DFT results

GaInBa2N (P21/m, No. 11)
functional: r²SCAN+rVV10
bare conduction-electron plasma energy Ep: 3.13 eV
smallest eigenvalue of the unscreened plasma frequency tensor: 0.83 eV
position of the lowest plasmon resonance: 9.73 eV
solar absorptivity of the opaque material: 60 %
visible light transmittance of a 10 nm film: 47 %
spectral extent of optical hyperbolicity: 0.84 eV